clean, distorted cubic TaN(100) surface, surface Ta atom (bonded to 5 N, and to F of the adsorbate; 0.6 Å below the adsorbate-free surface's top heavy atom; one of 3 alike) beside intact adsorbed WF6, adsorbed at a surface density of 0.65 × 10¹⁴ per cm² by r2SCAN+rVV10 (remark: the thin slab distorts; the surface is metastable, as it has a lower form; a lower magnetic state wasn't used; a bond of the surface opens) -> shortest bond length Ta-N 2.17 Å, longest bond length Ta-N 2.32 Å, bond length Ta-F (to the adsorbate) 2.13 Å
hydroxylated β-Ga2O3(010), with 5.8 terminal OH and 5.8 bridging OH per nm², Ta atom (in C8H24N4Ta; bonded to 4 N, and to O of the surface) of the adsorbed product of the step O-H* + Ta(NMe2)5 → O-Ta(NMe2)4* + HNMe2, coverage 0.73 per nm² by r2SCAN+rVV10 (remark: the product may have lower forms) -> shortest bond length Ta-N 1.99 Å, longest bond length Ta-N 2.06 Å, bond length Ta-O (to the surface) 1.94 Å, height above the adsorbate-free surface's top heavy atom 1.6 Å
hydroxyl-terminated α-Al$_2$O$_3$(0001) at a bridging OH coverage of 15.3 nm⁻², Ta atom (bonded to 4 N, and to O of the surface) of intact adsorbed Ta(NtBu)(NMe2)3, adsorbed at a surface density of 0.73 × 10¹⁴ per cm² by r2SCAN+rVV10 -> shortest bond length Ta-N 1.80 Å, longest bond length Ta-N 2.04 Å, bond length Ta-O (to the surface) 2.60 Å, height above the adsorbate-free surface's top heavy atom 2.8 Å